Computed values

Calculations on 15R-SiC [R3m] (+1% biaxial strain in the (0001) plane) with MEAM (force field) yield a strain energy Es of 3.843 meV/atom and an average in-plane stress (tensile positive) of 5.879 GPa. Calculations on Fe4PtNi2 [R-3m] with EAM (force field) yield a softest optical mode frequency at q = 0 (negative if unstable) of 117.8 1/cm. With PBE+D3(BJ), we obtain for MoWS3Se [P3m1, trigonal] (-1.2% [0001] uniaxial strain) a length of lattice vector a of 3.183 Å, a unit cell dimension c of 24.24 Å, a density of 7.102 g/cc, an average nearest-neighbour interatomic distance of 2.425 Å, a distance from tungsten to the closest atom in its first coordination shell of 2.405 Å and a d_max from W to its first coordination shell of 2.525 Å. With r2SCAN, we obtain for Nb2TaC3 [C2/m, monoclinic] (C2/m-ordered, unlike-pair fraction 44%) a length of lattice vector a of 11.98 Å, a length of lattice vector b of 3.108 Å, a unit cell dimension c of 7.591 Å, a density of 9.965 g/cc, an average nearest-neighbour interatomic distance of 2.233 Å and a β angle of the conventional unit cell of 108.1 degrees.